IrSn₄(100) surface (P4/nbm), 9.5 Å thick
functional: LDA
remark: doubtful
average DOS within approximately ±0.2 eV of the Fermi level: 0.681 states/eV per atom

Au₂La₃ (Fmmm)
functional: MACE-MPA-0 (machine-learned potential)
bulk modulus B0: 47 GPa

Ta2NbMo8 (C2/m)
functional: r2SCAN
shortest interatomic contact: 2.730 angstrom

AgNiTe₂ (R3̄m), neutral vacancy on the tellurium sublattice (V_{Te}), 28-atom host supercell, chemical potentials taken from the elemental phases
functional: PBEsol
ΔEf: 1.3 eV

KMgSiTe₄Tl (I222), substitutional bromine impurity at the tellurium site (Br_{Te}), 1/16 substitution
functional: PBEsol
net spin magnetic moment per cell: 1 μB
maximum spin magnetic moment on a single atom: 0.272 μB

CoPd (P-6m2), Ni substituting for Pd (site 1 of 2), 6.25% Ni
functional: MS1
average DOS within approximately ±0.4 eV of the Fermi level: 0.696 states/eV per atom
spin polarisation near the Fermi level: -47.22 %
net spin magnetic moment per cell: 35.42 μB
maximum spin magnetic moment on a single atom: 2.161 μB

LaIrAuGa2 (P4/nmm), (100) surface, 6.4 Å film
functional: vdW-DF-C09
average DOS within approximately ±0.2 eV of the Fermi level: 0.576 states/eV per atom

NiRhRu₄(112̄0) surface (P3m1), 4.0 Å thick
functional: HSE06
average DOS within approximately ±0.2 eV of the Fermi level: 0.937 states/eV per atom

As₂CaCu₂(100) surface (P4/nmm), 8.2 Å thick
functional: r²SCAN-L
average DOS within approximately ±0.2 eV of the Fermi level: 0.525 states/eV per atom

Mn₂O₆SnZn (R3), substitutional nitrogen impurity at the oxygen site (N_{O}) (3-fold site), 1/24 substitution
functional: r2SCAN
net spin magnetic moment per cell: 31 μB
maximum spin magnetic moment on a single atom: 4.040 μB

CsScGeBr6 (P312), (11-20) surface, 7.0 Å film
functional: HSE06
calculated smallest valence-to-conduction band gap at the same k-point: 4.278 eV

Au₂NSr₄ (I4/mmm)
functional: HSE06
average DOS within approximately ±0.4 eV of the Fermi level: 0.384 states/eV per atom

Mo₆Ta₂W, (100) thin film, ≈12-Å-thick layer with the outermost Mo substituted by Co, indices in the ordered crystal's lattice basis
functional: PBEsol
average distance from each atom to its closest neighbor: 2.563 angstrom
thickness t measured between outermost atomic centres: 10.54 angstrom
substituent–host nearest-neighbor distance in the film: 2.281 angstrom

Au₆Ba₂PdSi(101̄0) surface (R3̄m), 7.6 Å thick
functional: HSE06
calculated bandgap energy: 0.0 eV

AuPd₉Sn₂ (P4/mmm), neutral gold antisite on the tin site (Au_{Sn}), 24-atom host supercell, chemical potentials taken from the elemental phases
functional: rev-vdW-DF2
remark: doubtful: it includes the strain energy of another functional's geometry
ΔEf: 0.9 eV

SrTlO2Br (P21/m), (001) surface, 16.4 Å film
functional: optPBE-vdW
ionisation energy: 5.4 eV

O₄TaW (Cm), two-dimensional (2D) nanosheet, 2L
functional: rVV10
vacuum work function: 7.3 eV

Cd₂Hg(001) surface (I4/mmm), 17.3 Å thick
functional: HSE06
remark: doubtful: it includes the strain energy of another functional's geometry
E_surf: 0.8 J m-2

La₃NZn(112̄0) surface (R3̄c), 7.0 Å thick
functional: PBEsol
calculated bandgap energy: 0.0 eV

Sr3Au4Al2 (C2/m), neutral Sr interstitial, 27-atom cell, from the pure elements
functional: HSE06
remark: doubtful: it includes the strain energy of another functional's geometry
ΔEf: 1.9 eV

O₃SnTa(100) surface (C2), 10.3 Å thick
functional: r2SCAN
E_vac − E_CBM: 4.8 eV

I₄InK₂Na (P2/m), neutral iodine antisite on the indium site (I_{In}), 32-atom host supercell, chemical potentials taken from the elemental phases
functional: LDA
remark: doubtful: it includes the strain energy of another functional's geometry
ΔEf: 0.5 eV

Al₂GaZr (P4/mmm)
functional: HSE06
average DOS within approximately ±0.4 eV of the Fermi level: 0.357 states/eV per atom

Fe2HfF8 (I-42m), (110) surface, 7.0 Å film
functional: HSE06
ionisation energy: 7.4 eV